Computed values

| Crystal | Case | Method | Ir–Cl separation for the bond that undergoes scission in the reaction [Å] | MBO(Ir–Cl) for the bond broken during the reaction | Al–H separation for the bond that undergoes scission in the reaction [Å] | MBO(Al–H) for the bond broken during the reaction | Ir–H distance (bond formed in the reaction) [Å] | Mayer bond order for the iridium–hydrogen bond established in the course of the reaction |
|---|---|---|---|---|---|---|---|---|
| initial complex of IrCl3 with AlH(CH3)2 on the gas-phase ligand-exchange pathway to IrHCl2 + Al(CH3)2Cl | in the S = 1 spin state | ωB97X-D3(BJ) | 2.35 | 0.54 | 1.58 | 0.94 | 4.07 | 0.00 |